DFT results

Task: estimate the DFT (PBEsol) result for Zn migration by the interstitial mechanism in zinc-blende GaAs (F-43m) (path: the lowest for long-range travel, charge 0) (remark: a rival form or path lies close; the same calculation in r2SCAN missed its lab check).
Answer: lowest principal value of the elastic dipole difference, saddle point minus orientation-averaged ground state (positive = expansive) -1.5 eV, ΔP_2 (ΔP_1 ≤ ΔP_2 ≤ ΔP_3), principal values of the saddle-point elastic dipole minus the orientation-averaged ground-state dipole, positive = expansive -1.1 eV and ΔP_max, largest principal elastic dipole of the transition state after subtracting the orientation-averaged ground-state dipole (positive for dilatation of the crystal) 3.3 eV